Simulation summary

When the (110) surface of YVO4 (space group I41/amd) (ending in 2 O over YV) is calculated with DFT-r2SCAN, the specific surface energy is 0.91 J m⁻². We ran DFT-r2SCAN on the (112) surface plane of YTiRuSi2 (space group I-4m2, #119) (Si termination above YTiRu) and found that its specific surface energy is 1.71 J m⁻². We ran r²SCAN+rVV10 on the (110) surface plane of Cs2AgBiBr6 double perovskite (half a plane of Br termination above Cs2AgBiBr2) and found that its specific surface energy is 0.26 J m⁻². When the (10-10) surface plane of HfRuSi (space group P-62m, #189) (Hf termination above Si) is calculated with DFT-r2SCAN, the specific surface energy is 2.74 J m⁻². We ran r²SCAN+U on the (01-2) surface of Na2Ni(SeO4)2·2H2O (space group P-1) (ending in H over H, 2 O and Na) and found that its specific surface energy is 0.29 J m⁻². When the (112) surface of TiMnPd6 (space group P4/mmm) (ending in TiMnPd6 over TiMnPd6) is calculated with DFT-r2SCAN, the specific surface energy is 1.68 J m⁻². We ran DFT-r2SCAN on the (100) surface plane of SrY2O4 (space group Pnma, #62) (half a plane of Sr termination above O, O, Y2O, O, O, Y2O, O, O, 2 Sr and O) and found that its specific surface energy is 1.17 J m⁻². We ran DFT-r2SCAN on the (01-12) surface of K2PbCr2O8 (space group R-3m) (ending in O over K) and found that its specific surface energy is 0.32 J m⁻². When the (110) surface of Y2Cu2In (space group P4/mbm) (ending in half a plane of In over Y) is calculated with DFT-r2SCAN, the specific surface energy is 1.36 J m⁻². We ran DFT-r2SCAN on the (100) surface plane of CaCu2Sn2 (space group C2/m, #12) (half a plane of Ca termination above Sn) and found that its specific surface energy is 0.79 J m⁻². We ran DFT-r2SCAN on the (001) surface of Pd5HgSe (space group P4/mmm) (ending in half a plane of Se over 2 Pd) and found that its specific surface energy is 0.99 J m⁻². When the (101) surface plane of ErRuSi (space group Pnma, #62) (Er termination above ErSi) is calculated with DFT-r2SCAN, the specific surface energy is 1.37 J m⁻². When the (112) surface plane of ZnSO4 (space group Cmcm, #63) (O termination above O and O) is calculated with DFT-r2SCAN, the specific surface energy is 0.39 J m⁻². We ran r²SCAN+rVV10 on the (001) surface plane of Ag2MgGeTe4 (space group I-42m, #121) (half a plane of Ag termination above 2 Te) and found that its specific surface energy is 0.35 J m⁻². We ran r²SCAN+rVV10 on the (0001) surface plane of SrCu (space group P63/mmc, #194) (Sr termination above 2 Cu) and found that its specific surface energy is 0.39 J m⁻². When the (115) surface of V6O13 (space group Fmmm) (ending in 5 O over V) is calculated with DFT-r2SCAN, the specific surface energy is 1.17 J m⁻². When the (100) surface plane of zircon-type TbCrO4 (O termination above TbCrO2) is calculated with DFT-r2SCAN, the specific surface energy is 0.60 J m⁻². We ran DFT-r2SCAN on the (100) surface plane of Sc3In2Ga (space group P4/mmm, #123) (half a plane of In2Ga termination above 3 Sc) and found that its specific surface energy is 1.38 J m⁻². We ran DFT-r2SCAN on the (010) surface plane of orthorhombic Mo2C (Mo2C termination above Mo2C) and found that its specific surface energy is 3.33 J m⁻². When the (103) surface plane of U2SbN2 (space group I4/mmm, #139) (N termination above U2Sb) is calculated with DFT-r2SCAN, the specific surface energy is 0.98 J m⁻². We ran r²SCAN+rVV10 on the (100) surface of rock-salt YTe (space group Fm-3m) (ending in YTe over YTe) and found that its specific surface energy is 0.46 J m⁻². When the (001) surface of Bi2O2(SO4) (space group C2/c) (ending in Bi over O) is calculated with DFT-r2SCAN, the specific surface energy is 0.45 J m⁻². We ran DFT-r2SCAN on the (100) surface plane of ScPd2Sn2 (space group Pmmn, #59) (ScPd2Sn2 termination above ScPd2Sn2) and found that its specific surface energy is 1.05 J m⁻². We ran r²SCAN+U on the (001) surface plane of Magnéli phase Ti8O15 (O termination above Ti2O) and found that its specific surface energy is 1.31 J m⁻².